## mercury thallium sulfide (HgTl$_4$S$_2$) (P$\bar{1}$), (100) face, 7.8 Å thick film
PBEsol results
surface formation energy: 0.22 J/m2

## intermetallic PdNiAuIn$_2$(11$\bar{2}$0) surface (P3m1), 8.7 Å thick film
SCAN+rVV10 results
remark: doubtful: it includes the strain energy of another functional's geometry
surface formation energy: 1.21 J/m2

## intermetallic Ta$_5$Mo$_4$Pt(110) surface (P4/mmm), 6.8 Å thick film
PET-OMAD-S (machine-learned potential) results
surface formation energy: 2.79 J/m2

## intermetallic TiMnIrSn(110) surface (F$\bar{4}$3m), 8.7 Å thick film
PBEsol results
remark: doubtful
surface formation energy: 1.81 J/m2

## intermetallic HfVAu$_4$(101) surface (P4/mmm), 12.8 Å thick film
PET-OMat-S (machine-learned potential) results
surface formation energy: 1.63 J/m2

## Y2Pt2Bi (P4/mbm), (100) surface, 11.8 Å film
r2SCAN results
surface formation energy: 1.21 J/m2

## CeFe2P2 (I4/mmm), (100) surface, 3.8 Å film
PBEsol results
surface formation energy: 1.97 J/m2

## yttrium silver selenide (YAgSe$_2$) (P$\bar{3}$m1), (11$\bar{2}$0) face, 4.0 Å thick film
r2SCAN+SOC results
remark: doubtful: it includes the strain energy of another functional's geometry
surface formation energy: 0.44 J/m2

## intermetallic Nb$_5$VW$_4$(110) surface (P4/mmm), 9.0 Å thick film
PBEsol results
surface formation energy: 2.82 J/m2

## TiCoAgAl (P4mm), (110) surface, 8.0 Å film
PBEsol results
surface formation energy: 1.63 J/m2

## MgYAuAg (F-43m), (110) surface, 7.3 Å film
HSE06 results
remark: doubtful: it includes the strain energy of another functional's geometry
surface formation energy: 0.96 J/m2

## intermetallic Ba$_3$MgAg$_2$(110) surface (P4/mmm), 11.4 Å thick film
r2SCAN+SOC results
remark: doubtful: it includes the strain energy of another functional's geometry
surface formation energy: 0.42 J/m2